Task: estimate the r2SCAN result for a complex of Zn-site Li and In-site Hf in ZnGaInO4 (#10) (ordered cations, ground-state configuration in each charge state) (remark: not checked against measurements).
Answer: defect relaxation volume for q = 0 -4.2 Å3, slope of the defect formation energy versus biaxial strain in the (001) plane (tensile positive) for charge state 0 12 meV/% and formation energy change per unit tensile strain under [100] uniaxial stress, defect charge 0 -10 meV/%

Q: What does rev-vdW-DF2 give for trisilylamine adsorbed on bare Rh(111) (coverage 1.01 per nm², reacted: split into Si3NH3 (on Rh) and 6 × H (on Rh), 6 Si-H bonds opened) (remark: the same calculation in r2SCAN+rVV10 missed its lab check)?
A: The energy change on reactive adsorption of the gas-phase molecule (negative if exothermic) is -7.47 eV.

Q: What does HSE06-D3//r2SCAN+rVV10 give for (3-aminopropyl)triethoxysilane adsorbed on α-cristobalite SiO2(101) with 2.4 OSiMe3 and 2.4 OH per nm² (adsorbed without dissociation, 0.61/nm²) (remark: not checked against measurements; one of several forms of this termination)?
A: The E_slab+ads − E_slab − E_ads,free is -1.44 eV.

Task: estimate the r2SCAN+rVV10//rev-vdW-DF2 result for CCH2CHC* + O* -> CCHCHC* + OH* on Ir (211) (remark: not checked against measurements).
Answer: ΔE_r (each adsorbed species calculated separately) -0.04 eV

Q: What does optB88-vdW//rev-vdW-DF2 give for Al(N(CH3)2)3 adsorbed on Al/Co-terminated CoAl(110) (remark: the same calculation in rev-vdW-DF2 missed its lab check)?
A: The chemisorption or physisorption energy (negative if bound) is -2.67 eV and the reaction energy to form it from solid aluminum and gaseous CH4, NH3 and H2 is 1.96 eV.

Q: What does HSE06 ΔSCF give for an O atom (bonded to 1 H at 0.99 Å, 1 Ga at 1.89 Å, 1 In at 2.15 Å and 1 Zn at 2.27 Å; bonded to the added H; 1.4 Å into the amorphous InGaZnO4 from the interface) at an O vacancy with added 2 H (charge +2; 1.0 Å into the amorphous SiO2 from the interface) in a stack of all-amorphous SiO2-on-InGaZnO4 stack (remark: atoms' shifts narrowly missed their lab check; one small model of the interface; includes a wider rearrangement of the stack)?
A: The change in the same atom's O 1s binding energy on introducing the defect is 2.07 eV.

Q: What does r2SCAN+rVV10 give for the band of the rock of CH3 bonded to N (the 3rd highest in wavenumber of 3 such; 2 modes per cell) at the reacting site after the step SiMe3(NMe2) → SiMe3* + NMe2* on clean (0001) face of α-phase Al2O3 (simulation cell of 1.4 nm²) (remark: not checked against measurements; the product may have lower forms)?
A: The per-cell infrared absorption intensity for light polarized normal to the surface is 0.1 km/mol.

Q: What does r2SCAN+rVV10 give for a free-standing (100) film of 12 cation layers cut from polar orthorhombic (Pmn21) HfO2 (indexed on a 3.4 × 5.1 × 3.8 Å cell, bare) (remark: this method missed its lab check)?
A: The percentage change from bulk in the separation of cation layers 1 and 2 (labelled from the surface inwards, mean of upper and lower faces) is -20.8 %, the percentage change from bulk in the separation of cation layers 2 and 3 (labelled from the surface inwards, mean of upper and lower faces) is 12.9 %, the percentage change from bulk in the separation of cation layers 3 and 4 (labelled from the surface inwards, mean of upper and lower faces) is -6.3 %, the percentage change from bulk in the separation of cation layers 4 and 5 (labelled from the surface inwards, mean of upper and lower faces) is 3.6 %, the percentage change from bulk in the separation of cation layers 5 and 6 (labelled from the surface inwards, mean of upper and lower faces) is -2.3 % and the percentage change from bulk in the separation of cation layers 6 and 7 (labelled from the surface inwards, mean of upper and lower faces) is 1.9 %.

Task: estimate the LAK + Boltzmann transport with a constant mean free path result for Pt2Ca5 (#15) (r2SCAN-optimized geometry with lattice parameters b < c < a) (remark: not checked against measurements).
Answer: three-axis average of the transverse orbital MR at a field-mean free path product of 100 T nm 3.9 %, three-axis average of the transverse orbital MR at a field-mean free path product of 1000 T nm 83 %, longitudinal orbital magnetoresistance Δρ/ρ at Bℓ = 100 T nm, averaged over three axes 2.3 % and longitudinal orbital magnetoresistance Δρ/ρ at Bℓ = 1000 T nm, averaged over three axes 46 %

Task: estimate the r2SCAN+SOC result for Heusler Au2ZrIn (Fm-3m) (r2SCAN structure).
Answer: ρ₀λ figure of merit in the constant-mean-free-path approximation 14.7 ×10⁻¹⁶ Ω m²

Task: estimate the PBEsol result for the Al atom at the [1-210]-axis symmetric tilt grain boundary on the (10-12) plane of hcp Ru (areal solute density 1/0.69 nm⁻²) (remark: only its sign in r2SCAN was checked against measurements).
Answer: change in ideal work of separation per segregant atom, Rice-Wang thermodynamic model, segregant at its most favourable site on either fracture surface (negative if embrittling) -0.69 eV

Q: What does B2GP-PLYP-D3(BJ)//ωB97X-D3(BJ) give for ion-pair production in the gas phase (e + BiF3 → BiF2⁺ + F⁻ + e) (remark: not checked against measurements)?
A: The thermodynamic threshold energy at 0 K is 9.71 eV.

Q: What does HSE06 give for Sn3Mg5K2 (#139) (r2SCAN-relaxed structure)?
A: The G/A (ballistic) across (001) is 0.0271 ×10¹⁵ S/m², the G/A (ballistic) across (100) is 0.105 ×10¹⁵ S/m², the G/A (ballistic) across (110) is 0.109 ×10¹⁵ S/m², the G/A (ballistic) across (101) is 0.103 ×10¹⁵ S/m² and the G/A (ballistic) across (111) is 0.108 ×10¹⁵ S/m².

Task: estimate the r2SCAN+rVV10 result for the polar Pca2₁ phase of HfO2 with 18.8 cat.% Sn (unstressed, disorder represented by a single Hf26Sn6O64 quasirandom cell) (remark: not checked against measurements).
Answer: lattice constant a 5.252 angstrom, lattice parameter b 5.009 angstrom and c-axis lattice constant 5.053 angstrom

Q: What does HSE06//r2SCAN+rVV10 give for H-passivated Si(111) (one H per top Si atom) in which 5.2 H/nm² have been swapped for I (cell area 1.15 nm²) (remark: r2SCAN+rVV10 missed its lab check on level shifts)?
A: The vacuum level offset between the modified and unmodified surfaces (modified minus unmodified), referenced to the bulk-like region of the slab is 0.46 eV.

Task: estimate the PBEsol result for fcc Au Σ3 (110)/(114) [1-10] asymmetric tilt grain boundary (remark: not checked against measurements).
Answer: W_sep (work of separation) 2.09 J m⁻²

Q: What does r2SCAN give for an O atom (bonded to 1 In, 1 Ga and 2 Zn at 1.84 to 2.26 Å) in amorphous mixed oxide of indium, gallium and zinc in the atomic proportions 3:1:2 (pristine, quenched model 6) (remark: such values missed their lab check; a learned potential made the glass; the sign means little, as η is near 1)?
A: The ¹⁷O quadrupole coupling constant (C_Q) is 3.97 MHz and the η_Q is 0.99.

Task: estimate the RPBE ΔSCF on r2SCAN+rVV10 geometries result for a C atom (bonded to 2 H and 2 C; one of 2 alike) of gaseous di-sec-butylamine (HNsBu2) (isolated molecular species).
Answer: C 1s core-electron binding energy (CEBE) relative to vacuum after calibration to a single measured line 290.16 eV and ΔBE(C 1s) vs. gas-phase CH4 (reference C bonded to 4 H) -0.68 eV

Q: What does transition-state theory on r2SCAN+rVV10 (no better than guessing on published processes) give for the initial uptake of bis(cyclopentadienyl)dihydridomolybdenum after the inhibitor aniline (100 Pa; a full layer wherever it stays) on adsorbate-free W(110) against non-crystalline Si3N4 with 4.3 NH2 and 4.3 NH per square nanometre (under 10 Pa of precursor) (remark: this method missed its lab check on sticking probabilities; first steps on ideal surfaces, not a film's selectivity; one patch of a glass that a learned potential made; the slab has a lower form; this approach missed its lab check on selectivity; uptake on W(110) may be too high)?
A: The log10[uptake rate on W(110) / uptake rate on Si3N4] at 150 °C is 21.8 and the log10[uptake rate on W(110) / uptake rate on Si3N4] at 250 °C is 18.7.

Q: What does HSE06 on r2SCAN geometries give for an In atom (bonded to 5 O; 3.86 Å from the defect) at interstitial H (charge +1; as a hydroxyl; nearest metals Ga at 2.4 Å, In at 2.7 Å, Ga at 3.0 Å, Ga at 3.0 Å and In at 3.1 Å) in amorphous In-Ga-O with In:Ga = 1:1 (remark: such values missed their lab check, which had only other elements; a learned potential made the glass)?
A: The C_Q(¹¹⁵In) is -323 MHz.

Q: What does PBEsol give for wurtzite GaN alloyed with Sr and Ti at 12.5% and 12.5% of the cation sites, respectively (σ = 0, monodomain, single SQS configuration, Ga36Sr6Ti6N48) (remark: not checked against measurements)?
A: The elastic stiffness constant C11 is 247 GPa, the elastic stiffness constant C12 is 121 GPa, the elastic stiffness constant C13 is 98 GPa, the elastic stiffness constant C33 is 261 GPa and the elastic stiffness constant C44 is 65 GPa.

Q: What does detailed balance with unit sticking on r2SCAN+rVV10//rev-vdW-DF2 give for C6H6 adsorbed on Mo(110) (remark: the same calculation in rev-vdW-DF2 missed its lab check on binding energies)?
A: The log10 of the rate constant for desorption in s⁻¹ at 200 °C is -13.3, the log10 of the rate constant for desorption in s⁻¹ at 300 °C is -8.1 and the log10 of the rate constant for desorption in s⁻¹ at 400 °C is -4.5.

Q: What does r2SCAN give for wurtzite-type AlN with lanthanum on 25% of the cation sites, segregated to every second (0001) plane (σ = 0, Al36La12N48 supercell, monodomain) (remark: not checked against measurements)?
A: The elastic stiffness constant C11 is 233 GPa, the elastic stiffness constant C12 is 109 GPa, the elastic stiffness constant C13 is 93 GPa, the elastic stiffness constant C33 is 271 GPa and the elastic stiffness constant C44 is 31 GPa.

Task: estimate the LDA + Kubo-Greenwood on PBEsol geometries result for niobium atoms randomly occupying aluminum lattice sites in NbAl3 (#139) (D0₂₂ structure, 12.0 defects per 100 lattice sites, i.e. 16% of the Al sublattice, static lattice, directionally averaged) (remark: not checked against measurements; may be somewhat high, as the method gives the perfect crystal a resistivity too; the host has few or slow carriers, so it may be off severalfold).
Answer: residual resistivity ρ_0 236 micro-ohm cm and ratio of residual resistivity ρ_0 to defect content 20 μΩ cm per % of sites

Q: What does r2SCAN+rVV10 give for Ge:Hf0.5Zr0.5O2 in the antipolar Pbca phase, 6.25 cation% Ge (polar-phase (001) in-plane lattice, ε_∥ = -2%, this phase in its lowest-energy epitaxial orientation, single quasirandom Hf15Zr15Ge2O64 supercell)?
A: The crystal volume per cation-sublattice site is 32.40 Å3 and the (σ_xx + σ_yy)/2 with z along the plane normal, tensile positive is -5.9 GPa.

Q: What does harmonic transition-state theory on optB88-vdW//rev-vdW-DF2 give for the reaction CHNH* → CH* + NH* on Si-terminated C54-TiSi2(111) (remark: the same calculation in rev-vdW-DF2 missed its lab check on barriers; the surface itself rearranges)?
A: The lg(k_fwd/s⁻¹) at 200 °C is 2.9, the lg(k_fwd/s⁻¹) at 300 °C is 4.7, the lg(k_fwd/s⁻¹) at 400 °C is 6.0 and the log10 of the reverse rate constant in s⁻¹ at 300 °C, per site at unit coverages is 0.5.

Task: estimate the PBEsol on rescaled r2SCAN geometries result for a free-standing 0.99 nm thick (110) film of CuAl2 (I4/mcm) (9 atomic layers, both faces Al-terminated and cut 1.35 Å above the next Al layer, 300 K, current along [001]) (remark: not checked against measurements).
Answer: ballistic conductance normalised to width 11.9 G₀/nm, ballistic electrical conductance divided by cross-section area 0.926 ×10¹⁵ S/m², ballistic conductance per area normalized to the bulk value 0.810 and ratio of electrical conductivity to that of the bulk for a common constant relaxation time 0.600

Task: estimate the r2SCAN result for clean, flat fcc Cu(221) surface (1×1 lateral periodicity) (remark: not checked against measurements).
Answer: interband reflection probability of electrons 0.00

Q: What does r2SCAN give for interstitial hydrogen in amorphous tin zinc oxide (Sn:Zn = 1:2) (hydrogen forming a hydroxyl on oxygen bound to Zn, Sn and Zn at 1.95, 2.00 and 2.31 Å, closest other O 1.59 Å from H, charge state +1) (remark: a learned potential made the glass; this method's wavenumbers just missed their lab check)?
A: The harmonic vibrational frequency of the O-H stretch is 2994 cm⁻¹, the R_O-H is 0.998 angstrom and the net atomic charge of H from Bader analysis is 0.63 e.

Q: What does PBE0-D3(BJ)//ωB97X-D3(BJ) give for the gas-phase reaction HfCp2Cl2 + SiH(NH2)3 → HfHCpCl2 + Si(NH2)3(cyclo[CHCHCHCHCH]) (second reactant: a molecular model of a hydride on nitride; surface modeled: silicon nitride) (remark: not checked against measurements)?
A: The ΔH‡(298 K) relative to separated reactants on the singlet surface is 153.7 kJ mol⁻¹.

Task: estimate the PBE0-D3(BJ)/SMD//B3LYP-D4 result for Si–Si scission by F⁻(aq) at SiH(OH)-Si in a Si(100) cluster model (edge site, H-terminated Si10 cage) (3 additional explicit water molecules, 1 M etchant, associative mechanism) (remark: this method missed its lab check).
Answer: Gibbs free energy barrier at 25 °C (largest rise from the reactants or any preceding minimum) 57.1 kJ mol⁻¹ and log₁₀(k_TST/s⁻¹) per bond (25 °C, [etchant] = 1 M) 2.8

Task: estimate the RPBE//rev-vdW-DF2 result for Hf(NH)Cl* → Hf(NH)* + Cl* on Hf/N-terminated HfN(100) (remark: this method puts whole depositions too far uphill; the program warned about an electronic state).
Answer: ΔE_r (each adsorbed species calculated separately) 0.72 eV